DFT results

reaction Mo(acac)3(g) + 9 H2O(g) → Mo(s) + 15 CO(g) + 39/2 H2(g), acac: acetylacetonate by ωB97M-V with measured sublimation enthalpies (remark: this method missed its lab check) → ΔH_rxn(298 K) 18.43 eV
overall reaction Rh(CH₂CHCH₂)₃ (g) + 18 H₂O (g) → Rh (s) + 9 CO₂ (g) + 51/2 H₂ (g) by ωB97M(2) with measured sublimation enthalpies (remark: the same calculation in ωB97M-V missed its lab check) → ΔH_rxn(298 K) 5.97 eV
the reaction Ru(PhEt)(chd)(g) + 16 O3(g) → Ru(s) + C6H6(g) + 8 CO2(g) + 6 H2(g) + 16 O2(g), PhEt: ethylbenzene, chd: 1,3-cyclohexadiene by ωB97M(2) with measured sublimation enthalpies (remark: the same calculation in ωB97M-V missed its lab check) → ΔH_rxn(298 K) -62.36 eV